First-principles data

Formula & Symmetry & Theory & Formation energy [eV atom⁻¹] \\
\hline
NaHfIrSn & F4̄3m & DFT-r2SCAN & -0.48 \\